- InBiBa2Se5 [#36]: r2SCAN+rVV10 average Bader volume per Ba atom 27.1 Å3, average Bader volume per Bi atom 24.0 Å3, average Bader volume per In atom 20.3 Å3, average Bader volume per Se atom 34.9 Å3
- Sc3As [#82]: DFT-r2SCAN average Bader volume per Sc atom 17.9 Å3, average Bader volume per As atom 31.6 Å3
- In2Hf3S6 [C2/m]: DFT-r2SCAN average Bader volume per In atom 33.8 Å3, average Bader volume per Hf atom 12.3 Å3, average Bader volume per S atom 27.7 Å3
- ZrCaAs2 [#166]: DFT-r2SCAN average Bader volume per Ca atom 13.7 Å3, average Bader volume per Zr atom 14.5 Å3, average Bader volume per As atom 32.1 Å3